DFT results

- M'-dysprosium orthotantalate (010) surface, thickness t = 10.9 Å: MACE-MPA-0+D3(BJ) (machine-learned potential) (remark: not the ground state) surface formation energy 1.0 J m-2
- tetragonal TaYGe (100) surface (space group P4/nmm), thickness t = 6.0 Å: r2SCAN+SOC surface formation energy 1.9 J m-2